DFT results

Hg₂GeO₄ (Fddd) by r2SCAN+rVV10 → mean phonon frequency ⟨ω⟩ for Hg atoms 92 1/cm, mean phonon frequency ⟨ω⟩ for Ge atoms 288 1/cm, mean phonon frequency ⟨ω⟩ for O atoms 425 1/cm